Simulation summary

Compound; Symmetry; Case; observed; Method; Remark; Result
MgCu₄Bi; No. 216; Mn substitutional on Cu, 1 in 16; -; DFT-HSE06; doubtful; energy of substitution 0.18 eV
Ir3RhAl4; I4/mmm; (100) surface, 10.6 Å film; -; SCAN+rVV10; -; work function φ 5.24 eV
Pd₅Ag₄Zn; No. 123; (110) facet, 4.0 Å film; -; DFT-HSE06; -; work function φ 4.55 eV
Au3Ag3Ga; P63/m; Pb substituting for Ga, 1 in 4; -; DFT-HSE06; -; energy of substitution 0.59 eV
Sn₂GeTe₂Se₂; No. 12; -; -; DFT (LDA); -; mean atomic volume 26.9 Å^3/atom
PbCdSn₂S₄; No. 74; -; -; DFT-HSE06; -; calculated energy gap 0.00 eV
Ba3SiS3O2; Cmm2; -; -; r2SCAN+D3(BJ); -; formation energy -2.47 eV per atom
YGa₄Al; No. 51; neutral Ga-site vacancy (next to 4 Al, 6 Ga and 2 Y), 48-atom cell, from the pure elements; -; DFT (LDA); doubtful: it includes the strain energy of another functional's geometry; formation enthalpy 0.38 eV
La₂Ni₃IrGe₄; No. 99; neutral Ge antisite on the Ni site (5-fold site), 30-atom cell; -; DFT-r2SCAN; -; "average outward movement of the atoms coordinating the defect site 0.183 Å; max. displacement of host atoms 0.276 Å"
In₃Ga₃N₄As₂; No. 156; Sn substitutional on Ga (site 2 of 3), 1 in 9; -; DFT (LDA); -; density of electronic states g(E) within roughly 0.4 eV on either side of the Fermi level 0.177 states/eV per atom
Hf₂Ti₂N₃; No. 12; (001) facet, 5.1 Å film; -; DFT-PBEsol; -; work function φ 3.68 eV
K3InCl6; R-3; neutral Cl vacancy, 30-atom cell; -; TASK; -; "total spin magnetic moment of the cell 1 μ_B; maximum site-projected spin moment 0.403 μ_B"
α-ZrI2; P21/m; -; band gap = 0.1 eV (α (β-MoTe2 type), approximate, electrical); HSE12; -; calculated energy gap 0.85 eV
MgPtPdAl; No. 216; (110) facet, 4.4 Å film; -; optB88-vdW; doubtful: it includes the strain energy of another functional's geometry; γ_surf 1.35 J/m²
Mo₂GeSi₃; No. 99; -; -; r2SCAN+rVV10; doubtful: it includes the strain energy of another functional's geometry; formation energy -0.38 eV per atom
ScNbPt₂Sn₂; No. 31; -; -; DFT-PBEsol; -; calculated energy gap 0.48 eV